monoclinic ZrO2, (Y_{Zr}–Ge_{Zr}) defect complex, charge 0, spin 1/2, about C1 symmetry, nucleus: Zr with 7 O at 2.07 to 2.21 Å, 2.18 Å from the atom with the most spin
functional: r2SCAN on HSE06 geometries
remark: a lower, rearranged state exists; the isotropic part is numerically unsure by about 3 MHz; the isotropic part lacks core polarization; in a test radical the isotropic part was over 25% off the all-electron value
isotropic component of the ⁹¹Zr hyperfine tensor: 5.88 MHz